We ran PET-OMat-S (machine-learned potential) on Fe3SnSi [R3m] and found that its elastic constant C44 is 48.40 GPa.